Calculated properties

According to B3LYP-D4/C-PCM, the second intermediate in the aqueous cleavage of the Ge-O bond of Ge(OH)3-OH by HF (3 further explicit waters, etchant at 1 mol/L, associative path; at this point: adduct) has an entering group–reaction centre–leaving group bond angle of 178 °. At the B3LYP-D4/C-PCM level, the first intermediate in the aqueous cleavage of the Al-O bond of Al(OH)2(H2O)-OSi(OH)3 (a cluster model of a silicate of Al) by two HF (3 further explicit waters, etchant at 1 mol/L, its parts already together, a path on which the metal first binds the new group; at this point: with the bond whole and a new group other than water on the metal) shows an entering group–reaction centre–leaving group bond angle of 175 °.